Calculated properties

Formula, Symmetry, System, Method, Remark, Result
CaB2NbO6, R-3, "neutral Ca vacancy, 40-atom cell, from the pure elements", r2SCAN-L, doubtful: it includes the strain energy of another functional's geometry, formation energy 3.19 eV
monoclinic Al4 Ni1 Pt7, Pm, -, vdW-DF2, doubtful: it includes the strain energy of another functional's geometry, energy of mixing from Ni2Al and Pt2Al in the Pnma structure -4.855 meV/atom
tetragonal ordered Sr₀.₇₅Ca₀.₂₅S, P4/mmm, "(110)-oriented surface, 11.8 Å film", HSE06, -, calculated band gap 3.52 eV
hexagonal H3 Ho1 O3, P6₃/m, "(0001)-oriented surface, 3.5 Å film", PBEsol+SOC, -, ionization energy 3.78 eV
cubic Cu3 Ir4 O12, Im3̄, -, MS-PBEl, -, density of states within about 0.4 eV of the Fermi level 0.727 states/eV per atom
Br6 Cu2 Sn1, -, "neutral antisite tin on the copper sublattice (SnCu) in a sheet, 36-atom cell", HSE06, -, calculated widest gap near the Fermi level 2.223 eV; net spin moment of the cell 0.991 μB; largest spin moment on one atom 0.105 μB
η-AuSn₄, Ccce, "(010)-oriented surface, 5.9 Å film", PBEsol, doubtful, density of states within about 0.2 eV of the Fermi level 0.531 states/eV per atom
orthorhombic C3 Ge3 Si5 Sn1, Pmm2, -, HSEsol, -, density of states within about 0.4 eV of the Fermi level 0.049 states/eV per atom
monoclinic ordered PbS₀.₇₅Se₀.₂₅, P2₁/m, "(010)-oriented surface, 8.4 Å film", MACE-MPA-0 (machine-learned potential), -, surface energy 0.21 J/m²
trigonal Ag1 P2 Sc1 Se6, P3̄1c, "isolated sheet, 1 layer", r2SCAN+D3(BJ)-ATM, -, cleavage energy 0.24 J/m²
hexagonal ordered Mg₀.₇₅Cd₀.₂₅B₂, P6/mmm, -, r²SCAN, -, calculated band gap 0.00 eV
tetragonal Cu1 Mo1, P4/mmm, -, rev-vdW-DF2, -, density of states within about 0.4 eV of the Fermi level 0.670 states/eV per atom
Cu2AgInP2O8, C2/m, -, GAM, doubtful: it includes the strain energy of another functional's geometry, energy of mixing from Ag3InP2O8 and Cu3InP2O8 in the C2/m structure -1.672 meV/atom
La3Pd2CuIn3, P-62m, "(10-10) surface, 13.2 Å film", SG4, -, work function 2.62 eV
tetragonal Sn2 Ta5 W1, P4̄m2, -, vdW-DF-cx, doubtful: it includes the strain energy of another functional's geometry, energy of mixing from W3Sn and Ta3Sn in the Pm-3n structure -40.60 meV/atom
tetragonal silicon diselenide, P4̄m2, "isolated sheet, 3 layers", PET-OMat-S+D3(BJ) (machine-learned potential), -, cleavage energy 0.32 J/m²
trigonal As2 Co1 O6, P3̄1m, "(112̄0)-oriented surface, 7.2 Å film", HSE06, not the ground state, surface energy 1.26 J/m²
monoclinic As1 Bi1 Sc4 Se2, P2/m, -, MS-B86bl, -, density of states within about 0.4 eV of the Fermi level 0.426 states/eV per atom
tetragonal Cr8 N1, P4₂/mnm, "neutral missing chromium atom (VCr) (14-fold site), 36-atom cell", PBEsol, doubtful, spin polarisation near the Fermi level 3.60 %; net spin moment of the cell 1.861 μB; largest spin moment on one atom 0.783 μB
trigonal Fe2 Hf3 Se4 Ti3 Zr6, P31m, -, mBEEF, -, density of states within about 0.4 eV of the Fermi level 0.749 states/eV per atom
TlCuHfS3, Cmcm, "(110) surface, 3.5 Å film", PBEsol, -, surface energy 0.89 J/m²
monoclinic Br1 O2 Sr1 Tl1, P2₁/m, -, PBEsol, -, static dielectric constant 8.6
CaNi2P2O8, R-3, "Ba substituting for Ca, 1 in 4", PBEsol, -, substitution energy -0.84 eV
chalcopyrite CdGeAs2, I-42d, "Mg substituting for Ge, 1 in 8", r²SCAN, -, lattice constant a 5.943 Å; lattice constant c 11.55 Å; mean distance from the doped site to its 4 nearest neighbours 2.578 Å; change in volume per atom 0.966 %